Si(100)-(2×1), with one F on each dimer atom, etch step (*Ge)2SiF2 + HF(g) → (*Ge)SiF3 + *GeH (HF breaking the Si-Ge back bond; once the site has reacted with 1 F2; Ge in place of two of the site's Si neighbours), 1.18 nm² cell / ωB97M-V//r²SCAN+rVV10 (remark: not checked against measurements) / binding energy of the reactant on the surface before reaction (negative if bound) -0.35 eV / energy of reaction, separated reactants to product -1.14 eV
α-cristobalite SiO2(101) terminated by 4.9 non-geminal single silanol groups per nm², reaction O-H* + Si(nPr)Cl3 → O-SiCl3* + C3H8 (first ligand exchange), 1.63 nm² supercell / RPBE//r²SCAN+rVV10 (remark: not checked against measurements) / pre-reaction adsorption energy, negative when bound 0.35 eV / ΔE_rxn from the separated reactants to the separated products -0.90 eV / reaction energy from separated reactants to separated products, best site found -0.87 eV / reaction energy ΔE, separated reactants → adsorbed products (before desorption) -0.58 eV / desorption energy of the gaseous product -0.32 eV